Calculated properties

hexagonal lanthanum oxide, nearest-neighbor N<sub>O</sub>–V<sub>La</sub> pair, net charge +2, at the O lattice position having 4 La atoms 2.37 to 2.45 Å away | r2SCAN meta-GGA (remark: such values missed their lab check) | O 1s initial-state CLS (binding-energy scale, perfect-crystal reference) of one atom at a distance of 3.7 Å from the defect centre: 0.27 eV | O 1s initial-state CLS (binding-energy scale, perfect-crystal reference) of one atom at a distance of 3.8 Å from the defect centre: 0.34 eV | O 1s initial-state CLS (binding-energy scale, perfect-crystal reference) of one atom at a distance of 4.0 Å from the defect centre: -0.13 eV | O 1s initial-state CLS (binding-energy scale, perfect-crystal reference) of one atom at a distance of 4.1 Å from the defect centre: 0.25 eV | O 1s initial-state CLS (binding-energy scale, perfect-crystal reference) of one atom at a distance of 4.4 Å from the defect centre: 0.35 eV | O 1s initial-state CLS (binding-energy scale, perfect-crystal reference) of one atom at a distance of 5.5 Å from the defect centre: 0.40 eV
the gas-phase dissociative electron attachment e⁻ + InMe2(acac) → InMe(acac)⁻ + CH3, acac: acetylacetonato | B2GP-PLYP-D3(BJ)//ωB97X-D3(BJ) (remark: not checked against measurements) | 0 K thermochemical limit for the reaction: 1.21 eV
isolated neutral Cr–Pb diatomic system, energies in the center-of-mass system, collision at zero impact parameter, lowest state found | scalar-relativistic PBE0 (remark: not checked against measurements) | distance of closest approach at 300 eV: 0.894 Å | distance of closest approach at 1000 eV: 0.656 Å | distance of closest approach at 3000 eV: 0.4729 Å
the reaction cyclo[C(C(C)(CH2))CHCHCCHCH]* → cyclo[C(C(C)(CH))CHCHCCHCH]* + H* on Ru(10-11) | r²SCAN+rVV10//rev-vdW-DF2 (remark: the same calculation in rev-vdW-DF2 missed its lab check) | intrinsic activation energy of the surface step, from the adsorbed reactant: 0.79 eV
bare Co(0001), C atom (bonded to 3 H and O) of intact adsorbed MeOH, coverage 1.19 per nm² | PBEsol ΔSCF on r²SCAN+rVV10 geometries | C 1s core-level binding energy (CLBE, Fermi-level reference, aligned to one measured peak): 286.19 eV
amorphous Si3N4 with 4.3 NH2 and 4.3 NH per nm², reaction N-H* + Hf(MeCp)2Me(OMe) → N-Hf(MeCp)2(OMe)* + CH4 (Hf(MeCp)2Me(OMe) = methoxo(methyl)bis(methylcyclopentadienyl)hafnium) at a full inhibitor layer of acetylacetone (enol) (bound by Hacac + NH2* → C5H7O2* + NH3; 3.4 per nm²), less one molecule per cell,, 1.16 nm² cell | optB88-vdW//r²SCAN+rVV10 (remark: not checked against measurements; its edge-sharing tetrahedra may be unusually reactive; one patch of a glass that a learned potential made; the slab has a lower form) | ΔE, separated reactants → adsorbed products: -0.05 eV
Mo(110)-(2×1) with 0.5 ML of O in threefold hollow sites, C atom (in CH3; bonded to 3 H, and to 3 Mo of the surface) of reacted AlMe2(OiPr) (split into C4H10AlO (on Mo and O) and CH3 (on Mo)), surface concentration Γ = 0.89 nm⁻² | r²SCAN ΔSCF on r²SCAN+rVV10 geometries (remark: not checked against measurements; other products may be lower) | C 1s core-level shift (CLS) with respect to carbon bonded to 3 H and one Al in the free dimethylaluminium isopropoxide molecule, after adding the work function of the surface without the adsorbate: -0.70 eV | initial-state part of the C 1s shift (relative to C bonded to 3 H and Al in gaseous AlMe2(OiPr), after adding the adsorbate-free surface's work function): 2.31 eV | final-state (screening) part of the C 1s shift (relative to C bonded to 3 H and Al in gaseous AlMe2(OiPr), after adding the adsorbate-free surface's work function): -3.01 eV
amorphous-phase In<sub>2</sub>O<sub>3</sub>, metal with a share of the trapped electrons at an O vacancy holding one H (charge -1; with two electrons trapped on metals) | LAK ΔSCF on r²SCAN geometries (remark: not checked against measurements; a learned potential made the glass; without the cell's charged background, about 0.2 eV higher per unit of positive charge; most sites may ionize in a larger cell; some sites include a lasting rearrangement of the glass; most sites are probably less stable than at charge +1) | average In 3d chemical shift at 5 indium sites from the mean indium binding energy in the defect-free film: -0.38 eV | lowest In 3d chemical shift from the mean indium binding energy in the defect-free film (5 sites where the atom is indium): -0.66 eV | highest In 3d core-level shift among 5 In sites, relative to the mean In 3d binding energy of the defect-free film: -0.10 eV
baddeleyite-type hafnium oxide, nearest-neighbor Sn<sub>Hf</sub>–F<sub>i</sub> pair, charge -3, atom: O with 3 Hf at 1.99 to 2.89 Å, 1 Sn at 2.32 Å, 1 F at 2.39 Å and 1 O at 2.40 Å, 2.3 Å from the defect | r²SCAN ΔSCF (remark: such values missed their lab check) | O 1s XPS chemical shift vs. the equivalent site in the defect-free crystal: -1.45 eV | O 1s core-level binding energy shift relative to the average over O sites in the perfect crystal: -1.69 eV | initial-state O 1s binding-energy shift with respect to the corresponding site in the pristine crystal: -1.20 eV | core-hole screening component of the oxygen 1s XPS chemical shift vs. the same crystallographic site in the defect-free crystal: -0.25 eV
the (105)[010] symmetric tilt grain boundary in C11b WSi2 | PBEsol + Landauer transport (remark: the same calculation in r2SCAN missed its lab check on pure metals' clean boundaries; sensitive to the cell, as the crystal has few channels) | specific resistance: 6.50 fΩ m² | mean electron reflection probability: 52.2 % | ballistic Landauer conductance per unit area: 0.08035 ×10¹⁵ S/m²
gas-phase reaction [GaMe2(OH)]2 → 2 GaMe2(OH) | CCSD(T)//PBE0-D3(BJ) (remark: not checked against measurements) | 298 K dissociation enthalpy: 180.6 kJ mol⁻¹
amorphous MoO<sub>3</sub> with 4.1 OH/nm² (model of the native oxide on Mo), reaction O-H* + Hf(NMe2)4 → O-Hf(NMe2)3* + HNMe2 (Hf(NMe2)4 = tetrakis(dimethylamido)hafnium) at a full inhibitor layer of ethanol (bound by EtOH + OH* → C2H5O* + H2O; 3.4 per nm²), cell footprint 1.46 nm², gas pressure set to 10 Pa | transition-state theory on optB88-vdW//r²SCAN+rVV10 (remark: not checked against measurements; a structure isn't fully relaxed; from a constrained structure, not a true saddle; its electronic state is in doubt; may be too low, as electrons probably enter the slab's coarsely sampled conduction band; one patch of a glass that a learned potential made; with estimated vibrations) | log10 of the site-normalised net rate (s⁻¹) at 150 °C, parallel reactions not considered: 4.1 | log10 of the site-normalised net rate (s⁻¹) at 250 °C, parallel reactions not considered: 4.1 | log10 of the site-normalised net rate (s⁻¹) at 350 °C, parallel reactions not considered: 4.0
cyclo[C(CH)CCCHCH]* isomerization to CHCCHCHCC* over Si-terminated IrSi(011) (indexed with b < a < c) | r²SCAN+rVV10//rev-vdW-DF2 (remark: the same calculation in rev-vdW-DF2 missed its lab check; the barrier may be too low, as DFT didn't follow the whole path) | intrinsic activation energy of the surface step, from the adsorbed reactant: 2.17 eV
Si<sub>2</sub>N<sub>2</sub>O/Si(001) stack, mean line of the regular Si atoms inside the amorphous Si2N2O in a stack | r²SCAN ΔSCF on HSE06 geometries (remark: one small model of the interface; includes this model's interface dipole) | silicon 2p photoelectron binding energy E<sub>b</sub> below the Si valence-band top, calibrated to one experimental reference line: 102.24 eV
isolated neutral P–Re diatomic system, energies in the center-of-mass system, collision at zero impact parameter, lowest state found | scalar-relativistic Hartree-Fock (remark: not checked against measurements) | distance of closest approach at 1000 eV: 0.575 Å | distance of closest approach at 3000 eV: 0.4046 Å
amorphous InGaZnO4 of low density (5.24 g/cm³), O atom (bonded to 2 In and 1 Zn at 1.88 to 2.12 Å), defect-free, quenched sample 1 | HSE06 on r²SCAN geometries (remark: such values missed their lab check; a learned potential made the glass) | nuclear quadrupole coupling constant C_Q of ¹⁷O: 4.23 MHz
reaction Cu(P(CH3)3)(Cp)* → Cu(cyclo[CCHCHCHCH])(P(CH3)3)* + H* on Al-terminated θ-CuAl2(001) | RPBE//rev-vdW-DF2 | intrinsic activation energy of the surface step, from the adsorbed reactant: 0.98 eV | apparent activation energy relative to the gas-phase reactant: 0.52 eV
intermediate in the aqueous cleavage of the Si-O bond of Si(CH3)3-OSi(OH)3 (a cluster model of a silylated oxide or low-k film) by F⁻ with NH4⁺, 3 further explicit waters, etchant at 1 mol/L, its parts already together, associative path; at this point: adduct | ωB97M-V/SMD//B3LYP-D4 | WBI(Si–O_leaving): 0.45 | IAO charge on the central Si atom: 1.54 e | IAO atomic charge on the departing O atom: -1.02 e | Si–F Wiberg index for the newly created bond: 0.32
gas-phase reaction [La(SH)3]2 → 2 La(SH)3 | PBE0-D3(BJ) (remark: not checked against measurements) | 298 K dissociation enthalpy: 266.5 kJ mol⁻¹ | ΔS(298 K, 1 bar) for the reaction: 199 J/(mol K)
sapphire (alumina), Co<sub>i</sub>, total magnetic moment 2 μB for q = +3 and 3 μB for q = +2, metastable configuration at q = +3 | HSE06 hybrid DFT (remark: a lower electronic state was found) | (2+/3+) thermodynamic transition level above the valence band edge: 1.00 eV | (2+/3+) thermodynamic transition level below the conduction band edge: 7.11 eV
gallium nitride (GaN), nearest-neighbor Ge<sub>Ga</sub>–V<sub>Ga</sub> pair, charge 0, spin 1, about C1 symmetry, nucleus: Ge with 4 N at 1.79 to 1.91 Å, part of the defect, 5.12 Å from the atom with the most spin | DD-PBE0 on HSE06 geometries | nuclear quadrupole coupling constant C<sub>Q</sub> of ⁷³Ge: 37.0 MHz | integrated spin magnetization in the atom's Voronoi volume: 0.000 electrons
reaction ZrCl4* + Si* → ZrCl3* + SiCl* on Si-terminated ZrSi2(021) (axes c < a < b) | r²SCAN+rVV10//rev-vdW-DF2 (remark: the same calculation in rev-vdW-DF2 missed its lab check) | activation energy relative to the separately adsorbed reactants: 0.71 eV
amorphous In-Ga-Zn oxide (In:Ga:Zn = 10:1:1), In atom (bonded to 5 O and 1 H; to 5 O without the defect; 1.98 Å from the defect) at interstitial H (charge -1; as H on metal; nearest metals In at 1.8 Å, In at 2.0 Å, Ga at 3.2 Å, In at 3.3 Å and Zn at 3.5 Å) | r2SCAN meta-GGA (remark: not checked against measurements; a learned potential made the glass; usually not the lowest form at this charge; without the cell's charged background, about 0.2 eV higher per unit of positive charge; with the core hole its sign may differ) | initial-state In 1s binding energy relative to the average for indium in the defect-free film: 0.05 eV | In 1s binding energy shift in the initial-state approximation, relative to the same atom without the defect: -0.09 eV
thermally activated ALD of Rh on rhodium (111) with a Rh(hexafluoroacetylacetonato)(CO)<sub>2</sub> half-cycle followed by the NH<sub>3</sub> half-cycle, doses: 10 Pa for 2 s then 100 Pa for 10 s, with 5 s purges, hfac: hexafluoroacetylacetonate | a mean-field microkinetic model on r²SCAN+rVV10//rev-vdW-DF2 (worse than guessing on published processes) (remark: this model missed its lab check; the model has no sink for the precursor's carbon, so any that stays limits growth; the slab's lower magnetic state isn't used; no growth of Rh, with solid C favoured; that may be false, as this functional puts deposition too far uphill; may be a numerical spike) | net Rh GPC at 300 °C: 0.080 atoms/nm²